Computed values

formula	case	theory	remark	core-level Si 2p3/2 binding-energy shift (relative to Si bonded to 2 H and 2 N in gaseous SiH2(NHtBu)2) [eV]
α-cristobalite SiO2(101) with 4.9 single silanols per nm²	Si atom (in C4H12NO3Si; bonded to H, O and N, and to O of the surface) of the adsorbed product of the step O-SiH2(NHtBu)* + O3 → O-SiH(NHtBu)(OOOH)* (earlier: SiH2(NHtBu)2 binds at O-H and loses NHtBu as tBuNH2), coverage 0.61 per nm²	PBEsol ΔSCF on r²SCAN+rVV10 geometries	not checked against measurements; the product may have lower forms	1.48